formula, symmetry, system, functional, ionization energy [eV]
monoclinic ordered Hf0.5Zr0.5O2 (010), "P21/m, no. 11", film thickness 5.4 Å, PBE0@PBE, 6.7